Computed values

## Cs3RbK2Bi2 (space group P3m1), neutral K vacancy (9-fold site), 32-atom cell
HSE06 hybrid DFT results
density of states within about 0.4 eV of the Fermi energy: 0.986 states/eV per atom

## CuAuZr (space group P-6m2), Pd_Au center, 6.25% Pd substitution
DFT (PBEsol) results
density of states within about 0.4 eV of the Fermi energy: 0.631 states/eV per atom

## TaMo2N3 (space group P-31m), neutral Mo vacancy (site 1 of 3), 36-atom cell
HSE06 hybrid DFT results
remark: doubtful: the average over energy may be far from the value at the Fermi level itself, and can even change the other way
density of states within about 0.4 eV of the Fermi energy: 0.272 states/eV per atom

## CoRhIrRu2 (space group C2/c)
DFT (PBEsol) results
density of states within about 0.4 eV of the Fermi energy: 1.115 states/eV per atom
spin polarization around the Fermi energy: -2.00 %
largest local spin magnetic moment μ_spin: 0.852 μB
excess enthalpy over a mechanical mixture of Immm Ru2Rh2Co and Immm Ru2Ir2Co: -4.127 meV/atom

## Cu7Pd3 (space group P-1), Ni_Pd center (next to 12 Cu), 1 out of 9
r2SCAN+rVV10 results
density of states within about 0.4 eV of the Fermi energy: 0.391 states/eV per atom

## IrMgGe (space group P4/nmm), Cu_Ir center, 1 out of 8
DFT-LDA results
density of states within about 0.4 eV of the Fermi energy: 0.434 states/eV per atom

## CoRhW2 (space group I4/mmm)
rMS-RPBEl results
density of states within about 0.4 eV of the Fermi energy: 0.545 states/eV per atom

## La2AsSe (space group I4_1/amd), Sb_As center, 1 out of 8
MS1 results
density of states within about 0.4 eV of the Fermi energy: 0.406 states/eV per atom